First-principles data

| compound | symmetry | case | method | result |
|---|---|---|---|---|
| Ca2RuH6 | #225 | - | r2SCAN | hydrogenic donor binding energy 114.50 meV; orbit radius of a donor electron in the hydrogenic model 6.1 angstrom; static dielectric constant for point-charge screening 10.9 |
| NdBO3 | P21/m | - | r2SCAN | theoretical density 5.53 g/cm3; E_compound − E_competing phases 21 meV/atom |
| Ga4Si | F-43m | - | r2SCAN+rVV10 | formation energy from the elements 0.59 eV/atom |
| ThZr2W3Re3 | #164 | - | r2SCAN | net spin moment 0.00 Bohr magnetons per atom |
| Cs2ZnO2 | #12 | - | r2SCAN | calculated energy band gap 2.11 eV |
| chalcopyrite CuAlS2 | - | - | r2SCAN | net spin moment 0.00 Bohr magnetons per atom |
| GaTi2VO8 | #63 | - | r2SCAN+rVV10 | calculated energy band gap 1.83 eV |
| NpBi2 | #64 | - | r2SCAN | theoretical density 11.48 g/cm3; E_compound − E_competing phases -52 meV/atom; cohesive energy of the solid 3.49 eV/atom; DOS at the Fermi level 0.38 per eV per atom |
| Cs4Pt8Cd3Zn | P2/m | - | PBE | net spin moment 0.00 Bohr magnetons per atom |
| Tl3SbS3 | R3m | - | r2SCAN+rVV10 | calculated Eg^dir 0.80 eV |
| Be-doped BP (10^19.55 cm⁻³) grown at 1100 °C with an anion share of 0.2 | - | - | HSE (25% exact exchange, 33% in cubic BN) defect energies in mass action | base-10 logarithm of the hole concentration per cm³ 19.55; μ − μ_sat 0.281 eV |
| MgCd | #51 | (111) surface plane | PBE | work function 3.87 eV |